Simulation summary

Crystal	Space group	System	Functional	Remark	Result
NiCuSrP2	I-4m2	Co-for-Ni substitution, on 1 of 5 sublattice sites	HSE	-	DOS within ~0.4 eV of EF 0.248 states/eV per atom
AuK3Se2	R-3c	neutral K vacancy, 24-atom supercell, referenced to the pure elements	r²SCAN	-	formation energy 3.2 eV
AlCu4Ni2(11-20) surface	R3m	5.1 Å thick layer	PET-OMat-S (machine-learned potential)	-	specific surface energy 1.7 J m-2
CoIrFe4Si2	P-4m2	Sn-for-Si substitution, on 1 of 8 sublattice sites	GGA-PBEsol	doubtful: the average over energy may be far from the value at the Fermi level itself, and can even change the other way	DOS within ~0.4 eV of EF 0.632 states/eV per atom; spin polarisation near the Fermi level -16.08 %
Hf2TiN3	P21/m	(100) surface, 5.4 Å film	r²SCAN	-	E_vac − EF 3.9 eV
Ga3Al3P5As	P2	Ge substituting for Al (next to 1 As and 3 P), 1 in 6	HSE	doubtful: it includes the strain energy of another functional's geometry	substitution energy 2.4 eV
BiRh6Mg5	-	film with its surfaces parallel to the (010) planes, roughly 13 Å in thickness, a {110} face of the cubic parent, outermost magnesium substituted with cadmium	LDA	doubtful	DOS within ~0.2 eV of EF 0.498 states/eV per atom
W2SrO6(010) surface	C2/m	13.2 Å thick layer	GGA-PBEsol	-	ionisation energy 6.0 eV
AlRu2Ta3	P4/mmm	neutral Al vacancy, 24-atom supercell, referenced to the pure elements	HSE	doubtful: it includes the strain energy of another functional's geometry	formation energy 3.1 eV
AlMo4Nb5(101) surface	P4/mmm	9.5 Å thick layer	PET-OMat-S (machine-learned potential)	-	specific surface energy 2.7 J m-2
Ta8Ti(100) surface	I4/mmm	19.6 Å thick layer	HSEsol	-	DOS within ~0.2 eV of EF 1.046 states/eV per atom
SnPb3S4(10-10) surface	R-3m	6.0 Å thick layer	TM	doubtful: the gap is so narrow that the bands may be crossed or inverted	calculated bandgap 0.1 eV